freestanding (110)-oriented film of TiO2 in the α-PbO2 structure (Pbcn, 4 cation layers thick), Miller indices referred to a 4.5 × 5.5 × 4.9 Å cell, 2 H2O adsorbed per 35 Å² surface cell on each side; r2SCAN+rVV10 (remark: not checked against measurements; sensitive to the arrangement of H); magnitude of the difference between its faces' vacuum levels: 0.01 eV; change in ionisation energy from the bare film (from the bulk band edge, mean of both faces): 0.33 eV